Computed values

| compound | space group | method | mean distance d_avg of the 10 nearest atoms from the Co site [Å] |
|---|---|---|---|
| Co3NiGe4 | Pm | r²SCAN | 2.552 |
| Pt2Co2GeSi3 | Pm | r²SCAN | 2.529 |